Calculated properties

Compound  Symmetry  Theory  Remark  Result
tetragonal YTaGe  P4/nmm, no. 129  HISS  -  density of states within about 0.2 eV of the Fermi level 0.793 states/eV per atom
triclinic C$_4$N$_5$S$_3$  P$\bar{1}$, no. 2  PET-OMat-S (machine-learned potential)  doubtful: it includes the strain energy of another functional's geometry  formation energy 0.31 eV/atom